Computed values

| Crystal | Space group | System | Theory | Result |
|---|---|---|---|---|
| Ag₂In₂SeSTe₂ | R3m, No. 160 | 1 + 1 superlattice | HSE06 | average DOS within approximately ±0.4 eV of the Fermi level 0.191 states/eV per atom |
| RuPtCoNi₂Al₃ | R3m, No. 160 | 2 + 2 superlattice | vdW-DF-cx | average DOS within approximately ±0.4 eV of the Fermi level 0.847 states/eV per atom; degree of spin polarisation around EF -38.09 %; maximum site-projected spin moment 1.466 μ_B |
| Cr3Si-type Mo₃Sn | - | - | PBEsol | average DOS within approximately ±0.4 eV of the Fermi level 0.573 states/eV per atom |
| palladium ditelluride | P3̄m1, No. 164 | - | HSE06+D3(BJ) | average DOS within approximately ±0.4 eV of the Fermi level 0.401 states/eV per atom; G_Hill 25.81 GPa; isotropic Young's modulus in the Voigt–Reuss–Hill (VRH) scheme 70.06 GPa; elastic modulus C11 144.2 GPa; elastic modulus C12 66.43 GPa; elastic modulus C13 59.10 GPa |
| HfZrCdC | C2/m, No. 12 | 2 + 2 superlattice | PBEsol | average DOS within approximately ±0.4 eV of the Fermi level 0.416 states/eV per atom |
| BaCaPt₄Bi₂Sb₂ | P2₁/m, No. 11 | 2 + 2 superlattice | r2SCAN | average DOS within approximately ±0.4 eV of the Fermi level 0.463 states/eV per atom |
| CaMgCu₂ | P4/mmm, No. 123 | - | revTPSS | average DOS within approximately ±0.4 eV of the Fermi level 0.435 states/eV per atom |
| HfZrTiN | Cm | 1 + 1 superlattice | r2SCAN | average DOS within approximately ±0.4 eV of the Fermi level 0.660 states/eV per atom |